We ran transition-state theory on HSE06-D3(BJ)//r²SCAN+rVV10 on the etch step (*NH)2(*O)SiF + HF(g) + H2O(g) → (*NH)(*O)SiF2···*NH2 + H2O(g) (HF adding across the Si-N back bond, with H2O as the proton's relay; NH in place of two of the site's O neighbours) on silanol-terminated alpha-cristobalite SiO2 (101) surface, 4.9 OH nm⁻², all single silanols (surface unit cell of 1.63 nm²) (remark: r2SCAN+rVV10 missed its lab check on barriers) and found that its log10(k/s⁻¹) from the adsorbed state at 25 °C is -3.8, its log10(k/s⁻¹) from the adsorbed state at 250 °C is 2.8 and its log10(k/s⁻¹) from the adsorbed state at 600 °C is 6.3.

We ran transition-state theory on ωB97M-V//r²SCAN+rVV10 on the ligand transfer F* + AlCl(CH3)2 → Cl* + AlF(CH3)2, which hands Cl to a top Hf atom (originally bonded to 6 F) on a-HfF4 (surface unit cell of 1.39 nm²) (remark: r2SCAN+rVV10 missed its lab check on barriers; a barrierless path may exist; a ligand has nearly transferred in the adsorbed state; a lower path may exist; much of the barrier may be the way back from a partly reacted state; one site of one small amorphous model; the products lie above the transition state) and found that its log10(k/s⁻¹) from the adsorbed state at 150 °C is 2.1, its log10(k/s⁻¹) from the adsorbed state at 250 °C is 4.3 and its log10(k/s⁻¹) from the adsorbed state at 350 °C is 5.8.

When the reaction SiCl2* → SiCl* + Cl* (decomposition of an adsorbed fragment; the group's Cl moves to a surface Si atom that is two bonds from its site) bridging the two atoms of one dimer (Si and Si) on otherwise adsorbate-free Si0.5Ge0.5(001) 2×1 surface, epitaxially strained to Si (−2.0%) (surface cell area 2.36 nm²) is calculated with transition-state theory on RPBE//r²SCAN+rVV10 (remark: r2SCAN+rVV10 missed its lab check on barriers; one random arrangement of the alloy), the log k (base 10, s⁻¹), 400 °C is 8.8, the log k (base 10, s⁻¹), 600 °C is 9.7, the log k (base 10, s⁻¹), 800 °C is 10.2 and the log k (base 10, s⁻¹), 1000 °C is 10.6.

We ran transition-state theory on RPBE//r²SCAN+rVV10 on the reaction H* + H* → H2(g) (recombinative desorption) with one atom from each of two neighbouring top atoms that aren't dimerised (SiH-H and SiH-H) on H-covered Si(001)-2×1, strained by +1.5% in its plane (2.44 nm² cell) (remark: r2SCAN+rVV10 missed its lab check on barriers; a lower path may exist) and found that its log k (base 10, s⁻¹), 400 °C is -3.7, its log k (base 10, s⁻¹), 600 °C is 0.7, its log k (base 10, s⁻¹), 800 °C is 3.5 and its log k (base 10, s⁻¹), 1000 °C is 5.4.